DFT results

Formula; System; Method; Remark; Result
P42/nmc tetragonal ZrO2, Ca on 6.25% of cation sites, compensating O vacancies on 3.12% of O sites; lattice-matched to the polar phase's (111) plane under -2% biaxial strain, own minimum-energy orientation, cation disorder from a single Zr30Ca2O62 SQS; DFT (r2SCAN); "not checked against measurements; the tetragonal cell is distorted, and is tetragonal only on average"; "shortest edge of the pseudocubic cell 5.117 Å; middle edge of the pseudocubic cell 5.129 Å; longest edge of the pseudocubic cell 5.160 Å"
amorphous In-Ga-Zn oxide (In:Ga:Zn = 1:1:4); "Zn atom (bonded to 5 O; to 4 O without the defect; 2.59 Å from the defect) at interstitial H (charge -1; as a hydroxyl; nearest metals Zn at 2.5 Å, In at 2.5 Å, Zn at 2.6 Å, Zn at 2.6 Å and In at 2.7 Å)"; LAK on r2SCAN geometries; "such values missed their lab check; a learned potential made the glass; it may ionize in a larger cell; metals trap two of the electrons, and in HSE06 such forms are almost never as stable as charge +1; includes a lasting rearrangement of the glass"; quadrupole coupling C_Q of ⁶⁷Zn 22.6 MHz
the aqueous equilibrium [Sn(OH)4(H2O)2] + Cl⁻ + H⁺ ⇌ [SnCl(OH)3(H2O)2] + H2O; -; ωB97M-V/SMD//B3LYP-D4 with 12 explicit outer waters plus a DLPNO-CCSD(T) correction found without them; not checked against measurements, and ωB97M-V/SMD's mean absolute error on binding constants is 1.8 log units; log10 of the equilibrium constant at 25 °C 5.0
fifth intermediate in the aqueous cleavage of the Si-N bond of Si(NHSiH3)2F-NHSiH3 (a cluster model of silicon nitride) by HF with H3O⁺; "3 further explicit waters, etchant at 1 mol/L, its parts already together, associative path; at this point: adduct"; B3LYP-D4/C-PCM; -; "Si-N distance (bond to the leaving group) 1.775 Å; Si-O distance (new bond) 1.773 Å; angle between the new bond and the bond to the leaving group 91 degrees"